Computed values

Fe₂Al₂SiTe₂ (#12) by r2SCAN meta-GGA -> net magnetic moment 0.00 μB per atom
RbAu3Ga4S8 (Pbam) by r2SCANh -> net magnetic moment 0.00 μB per atom